Simulation summary

With harmonic transition-state theory on r2SCAN+rVV10//rev-vdW-DF2, we obtain for the reaction AlH(CH3)2* → Al(CH3)2* + H* on Al/Sc-terminated Al3Sc(111) precovered with 4.3 N(CH3)2 per nm² (1.16 nm² cell) (remark: the same calculation in rev-vdW-DF2 missed its lab check on clean surfaces' barriers; any barrier to entering the layer is left out) a log10 of the reactive sticking coefficient at 300 °C, neglecting site blocking by the layer of 0.0.
With harmonic transition-state theory on rev-vdW-DF2, we obtain for the reaction Al(C2H5)2(EtCp)* → Al(C2H5)(EtCp)* + C2H5* on Al-terminated Ni2Al3(10-11) (remark: this method missed its lab check on barriers) a log10 of the reactive sticking coefficient at 300 °C of 0.0.
With harmonic transition-state theory on optB88-vdW//rev-vdW-DF2, we obtain for CH<sub>3</sub>OH* dissociating to CH<sub>3</sub>* + OH* on Ru(10-15) carrying 1.8 preadsorbed (EtCp) per square nanometre (1.69 nm² of surface per periodic cell) (remark: the same calculation in rev-vdW-DF2 missed its lab check on clean surfaces' barriers; any barrier to entering the layer is left out; only an estimate, as no saddle converged) a log10 of the reactive sticking coefficient at 300 °C, neglecting site blocking by the layer of -0.4.
With harmonic transition-state theory on r2SCAN+rVV10//rev-vdW-DF2, we obtain for the reaction Si3H8* → SiH3SiH2* + SiH3* on Si-terminated HfSi(210) (axes b < c < a) (remark: the same calculation in rev-vdW-DF2 missed its lab check on barriers) a log10 of the reactive sticking coefficient at 300 °C of 0.0.
With harmonic transition-state theory on RPBE//rev-vdW-DF2, we obtain for the reaction SiH3N(CH3)2* → N(CH3)2* + SiH3* on Ni-terminated δ-Ni2Si(100) (axes b < a < c) precovered with 5.7 CO per nm² (1.05 nm² of surface per periodic cell) (remark: the layer rearranges into a higher form than its reference, and a lower one may exist; only an estimate, as no saddle converged; may be too fast, as any rise to the separated fragments isn't counted) a log10 of the reactive sticking coefficient at 300 °C, neglecting site blocking by the layer of -16.7.
Calculations on the reaction SiH3CH3* → SiH2CH3* + H* on Si-terminated NbSi2(10-12) precovered with 7.8 CH3O per nm² (1.53 nm² cell) with harmonic transition-state theory on RPBE//rev-vdW-DF2 (remark: the surface itself rearranges; the layer rearranges into a higher form than its reference, and a lower one may exist; the barrier may be far too high, as the top wasn't joined to the reactant; no saddle, as the path falls straight to the products) yield a log10 of the reactive sticking coefficient at 300 °C, neglecting site blocking by the layer of -24.6.
With harmonic transition-state theory on optB88-vdW//rev-vdW-DF2, we obtain for CO<sub>2</sub>* → CO* + O* on Mo(321) at a CO precoverage of 9.0 nm⁻² (1.11 nm² of surface per periodic cell) (remark: the same calculation in rev-vdW-DF2 missed its lab check on clean surfaces' barriers; the layer has a lower arrangement that the search missed; the barrier may be far too high, as the path may not begin at the reactant's lowest pose; the layer rearranges into a higher form than its reference, and a lower one may exist; the search may have missed a lower arrangement of the layer; any barrier to entering the layer is left out) a log10 of the reactive sticking coefficient at 300 °C, neglecting site blocking by the layer of 0.0.
With harmonic transition-state theory on RPBE//rev-vdW-DF2, we obtain for MoBr<sub>4</sub>* dissociation into MoBr<sub>3</sub>* and Br* on the Si-terminated (112) surface of tetragonal MoSi<sub>2</sub> with 8.1 preadsorbed Cl atoms per nm² (1.24 nm² of surface per periodic cell) (remark: the layer has a lower arrangement that the search missed; the saddle has no imaginary mode on a rigid slab; the surface itself rearranges; the layer rearranges into a higher form than its reference, and a lower one may exist; may include a further rebuilding of the surface; may be too fast, as any rise to the separated fragments isn't counted) a log10 of the reactive sticking coefficient at 300 °C, neglecting site blocking by the layer of -41.1.
Calculations on the reaction Cu(hfac)2* → Cu(CF3C(O)CC(CF3)O)(hfac)* + H* on Al-terminated θ-CuAl2(001) precovered with 1.6 CH3CH(CH2)CH3 per nm² (1.83 nm² cell, hfac: hexafluoroacetylacetonate) with harmonic transition-state theory on optB88-vdW//rev-vdW-DF2 (remark: the same calculation in rev-vdW-DF2 missed its lab check on clean surfaces' barriers; the layer has a lower arrangement that the search missed; the surface itself rearranges; the layer rearranges into a lower form than its reference; may be too fast, as any rise to the separated fragments isn't counted) yield a log10 of the reactive sticking coefficient at 300 °C, neglecting site blocking by the layer of 0.0.
With harmonic transition-state theory on RPBE//rev-vdW-DF2, we obtain for the surface step Rh(acac)(CO)<sub>2</sub>* → Rh(CO)<sub>2</sub>* + acac* on the rhodium (111) surface predosed with 15.9 Zn per nm² (1.57 nm² cell, acac: acetylacetonate) (remark: the saddle is mainly another motion than the bond's breaking; may be too fast, as any rise to the separated fragments isn't counted) a log10 of the reactive sticking coefficient at 300 °C of -13.4.
Calculations on the reaction (CH3)2NNH2* → N(CH3)2* + NH2* on Ir(111) precovered with 7.8 CO per nm² (1.03 nm² cell) with harmonic transition-state theory on rev-vdW-DF2 (remark: this method missed its lab check on clean surfaces' barriers; the layer rearranges into a higher form than its reference, and a lower one may exist; any barrier to entering the layer is left out; may be too fast, as any rise to the separated fragments isn't counted) yield a log10 of the reactive sticking coefficient at 300 °C, neglecting site blocking by the layer of -0.9.
With harmonic transition-state theory on optB88-vdW//rev-vdW-DF2, we obtain for the reaction Co(CO)<sub>3</sub>(NO)* → Co(CO)<sub>3</sub>* + NO* on the Co/Si termination of CoSi(100) precovered by N(CH<sub>3</sub>)<sub>2</sub> at 2.6 per nm² (1.17 nm² of surface per periodic cell) (remark: the same calculation in rev-vdW-DF2 missed its lab check on clean surfaces' barriers; the layer rearranges into a higher form than its reference, and a lower one may exist; no saddle, as the path falls straight to the products; may be too fast, as any rise to the separated fragments isn't counted) a log10 of the reactive sticking coefficient at 300 °C, neglecting site blocking by the layer of 0.0.
With harmonic transition-state theory on RPBE//rev-vdW-DF2, we obtain for the reaction Ta(CH3)3Cl2* → Ta(CH3)3Cl* + Cl* on Si-terminated TaSi2(10-12) precovered with 17.7 Ta per nm² (1.53 nm² cell) (remark: the layer has a lower arrangement that the search missed; the barrier may be far too high, as the path may not begin at the reactant's lowest pose; the surface itself rearranges; may be too fast, as any rise to the separated fragments isn't counted) a log10 of the reactive sticking coefficient at 300 °C of 0.0.
Calculations on SiH<sub>2</sub>Cl<sub>2</sub>* → SiHCl<sub>2</sub>* + H* on Si-terminated IrSi(011) (b < a < c) with 19.1 Ir nm⁻² preadsorbed (1.57 nm² of surface per periodic cell) with harmonic transition-state theory on rev-vdW-DF2 (remark: this method missed its lab check on clean surfaces' barriers; the saddle is mainly another motion than the bond's breaking) yield a log10 of the reactive sticking coefficient at 300 °C of 0.0.
Calculations on the reaction CoCp(CO)2* → Co(CO)2* + (Cp)* on Si-terminated CoSi2(111) precovered with 2.0 (Cp) per nm² (1.49 nm² of surface per periodic cell) with harmonic transition-state theory on r2SCAN+rVV10//rev-vdW-DF2 (remark: the same calculation in rev-vdW-DF2 missed its lab check on clean surfaces' barriers; the layer rearranges into a higher form than its reference, and a lower one may exist; the search may have missed a lower arrangement of the layer; any barrier to entering the layer is left out; DFT didn't follow the whole path; may be too fast, as any rise to the separated fragments isn't counted) yield a log10 of the reactive sticking coefficient at 300 °C, neglecting site blocking by the layer of -8.0.
Calculations on the elementary step Ni(CH<sub>2</sub>CHCH<sub>2</sub>)<sub>2</sub>* → Ni(CH<sub>2</sub>CHCH<sub>2</sub>)(CH<sub>2</sub>CHCH)* + H* on NiAl(110) (Al/Ni termination, CH<sub>3</sub> precoverage 6.4 nm⁻²) (0.94 nm² of surface per periodic cell) with harmonic transition-state theory on RPBE//rev-vdW-DF2 (remark: the barrier may be far too high, as the path may not begin at the reactant's lowest pose; may be too fast, as any rise to the separated fragments isn't counted) yield a log10 of the reactive sticking coefficient at 300 °C, neglecting site blocking by the layer of -28.4.
Calculations on the reaction SiH3CH3* → SiH2CH3* + H* on Si-terminated PtSi(011) (axes b < a < c) precovered with 4.4 PF3 per nm² (1.58 nm² of surface per periodic cell) with harmonic transition-state theory on RPBE//rev-vdW-DF2 (remark: the layer has a lower arrangement that the search missed; counts from the reactant's rearranged layer; the search may have missed a lower arrangement of the layer; any barrier to entering the layer is left out) yield a log10 of the reactive sticking coefficient at 300 °C, neglecting site blocking by the layer of -14.3.
Calculations on the decomposition of surface-bound RhF<sub>6</sub> to surface-bound RhF<sub>5</sub> and F on Si-terminated MnP-type RhSi(011) (b < a < c) bearing an I precoverage of 7.6 per nm² (1.58 nm² of surface per periodic cell) with harmonic transition-state theory on r2SCAN+rVV10//rev-vdW-DF2 (remark: the same calculation in rev-vdW-DF2 missed its lab check on clean surfaces' barriers; the layer rearranges into a higher form than its reference, and a lower one may exist; any barrier to entering the layer is left out; may be too fast, as any rise to the separated fragments isn't counted) yield a log10 of the reactive sticking coefficient at 300 °C, neglecting site blocking by the layer of 0.0.
Calculations on the reaction AlH(CH<sub>3</sub>)<sub>2</sub>* → AlH(CH<sub>3</sub>)* + CH<sub>3</sub>* on Al-terminated Al<sub>3</sub>Ti(110) precovered with 3.6 N(CH<sub>3</sub>)<sub>2</sub> per nm² (1.4 nm² of surface per periodic cell) with harmonic transition-state theory on rev-vdW-DF2 (remark: this method missed its lab check on clean surfaces' barriers; the saddle has no imaginary mode on a rigid slab; the layer rearranges into a higher form than its reference, and a lower one may exist; any barrier to entering the layer is left out) yield a log10 of the reactive sticking coefficient at 300 °C, neglecting site blocking by the layer of 0.0.
Calculations on SiHCl<sub>3</sub>* → SiCl<sub>3</sub>* + H* on Si-terminated C54-TiSi<sub>2</sub>(111) with preadsorbed C<sub>6</sub>H<sub>6</sub> at 1.7 nm⁻² (1.82 nm² of surface per periodic cell) with harmonic transition-state theory on r2SCAN+rVV10//rev-vdW-DF2 (remark: the same calculation in rev-vdW-DF2 missed its lab check on clean surfaces' barriers; any barrier to entering the layer is left out; no saddle, as the path falls straight to the products; may be too fast, as any rise to the separated fragments isn't counted) yield a log10 of the reactive sticking coefficient at 300 °C, neglecting site blocking by the layer of -0.3.